DFT results

PBEsol run on Y₅Ga₄ in C2/m, in the La₅Ga₄ lattice finished: density of states within about 0.2 eV of the Fermi level = 0.884 states/eV per atom
LDA run on WIrNi2 in I4/mmm, on the lattice of WCoNi2 finished: density of states within about 0.2 eV of the Fermi level = 0.649 states/eV per atom, mean Fermi velocity = 4.018 10⁵ m/s, largest spin moment on one atom = 0.000 μB
HSE06 run on YSi₂ in P6/mmm, uniaxially strained by +2% along [0001], zero transverse strain finished: density of states within about 0.2 eV of the Fermi level = 0.553 states/eV per atom, mean Fermi velocity = 7.528 10⁵ m/s, energy relative to the unstrained cell = 3.032 meV/atom, uniaxial stress, positive in tension = 2.564 GPa
r2SCAN run on MoSTe in Imma finished: density of states within about 0.2 eV of the Fermi level = 0.793 states/eV per atom
HSE06 run on CoCu₄Al₅ in C2/m finished: density of states within about 0.2 eV of the Fermi level = 0.246 states/eV per atom
HSE06 run on AlBiS in Cmc2₁, -3% (001) biaxial strain, out-of-plane dimension fixed finished: density of states within about 0.2 eV of the Fermi level = 0.126 states/eV per atom
PBEsol run on Ti₄Mn₃Ru in Pmmm, biaxially strained by -1.6% in the (001) plane finished: density of states within about 0.2 eV of the Fermi level = 0.937 states/eV per atom, spin polarisation near the Fermi level = -30.01 %, largest spin moment on one atom = 0.700 μB, energy relative to the unstrained cell = 6.629 meV/atom, mean in-plane stress, positive in tension = -4.965 GPa
MS-B86bl run on RhPt₃ in Pmmn finished: density of states within about 0.2 eV of the Fermi level = 1.898 states/eV per atom
r2SCAN run on In₃AlP₄ in R-3m (remark: doubtful) finished: density of states within about 0.2 eV of the Fermi level = 0.441 states/eV per atom
PBEsol run on U₄Ir₄TlIn in P4/m, biaxially strained by +1.5% in the (001) plane finished: density of states within about 0.2 eV of the Fermi level = 1.995 states/eV per atom, spin polarisation near the Fermi level = 42.39 %, largest spin moment on one atom = 0.693 μB, energy relative to the unstrained cell = 4.677 meV/atom, mean in-plane stress, positive in tension = 2.524 GPa
PBEsol run on LiS8 in Cm finished: density of states within about 0.2 eV of the Fermi level = 0.195 states/eV per atom
r2SCAN run on IrCo2Cu2Al in Imm2 (remark: doubtful: the average over energy may be far from the value at the Fermi level itself, and can even change the other way) finished: density of states within about 0.2 eV of the Fermi level = 0.701 states/eV per atom
PBEsol run on NbVBr₆ in Fm-3m finished: density of states within about 0.2 eV of the Fermi level = 0.668 states/eV per atom, spin polarisation near the Fermi level = -28.74 %, largest spin moment on one atom = 2.150 μB
MS2 run on HfTi₃C₂N₂ in Pmmm, biaxially strained by +1% in the (001) plane finished: density of states within about 0.2 eV of the Fermi level = 0.287 states/eV per atom
r²SCAN+D3(BJ) run on VHfTaTe6 in R3 finished: density of states within about 0.2 eV of the Fermi level = 0.385 states/eV per atom, spin polarisation near the Fermi level = 35.96 %, largest spin moment on one atom = 2.023 μB
LDA run on TiIr₂Ga in Fm-3m finished: density of states within about 0.2 eV of the Fermi level = 1.349 states/eV per atom, mean Fermi velocity = 1.795 10⁵ m/s
AM05+SOC run on Ti₄NiRh in P4/mmm finished: density of states within about 0.2 eV of the Fermi level = 0.713 states/eV per atom
PBEsol run on SrPdAuAsSb in P4/nmm finished: density of states within about 0.2 eV of the Fermi level = 0.338 states/eV per atom
HSE06 run on Sc₅Ag₄Zn in P4/mmm, uniaxial [110] strain of -3% finished: density of states within about 0.2 eV of the Fermi level = 0.565 states/eV per atom, uniaxial stress, positive in tension = -2.863 GPa
HSE12s+SOC run on SrCd₄Ge₃ in P4/mmm finished: density of states within about 0.2 eV of the Fermi level = 0.163 states/eV per atom
TM run on PtPdCd₄ in P4/mmm finished: density of states within about 0.2 eV of the Fermi level = 0.306 states/eV per atom
PBEsol run on Ta₅Cr₄Ni in P4/mmm finished: density of states within about 0.2 eV of the Fermi level = 1.002 states/eV per atom
PBEsol+SOC run on PdAgF4 in C2/m finished: density of states within about 0.2 eV of the Fermi level = 0.431 states/eV per atom
r²SCAN+D3(BJ) run on Sr3BiO6 in R-3, +1% uniaxial strain along [0001] (remark: doubtful: the average over energy may be far from the value at the Fermi level itself, and can even change the other way) finished: density of states within about 0.2 eV of the Fermi level = 1.160 states/eV per atom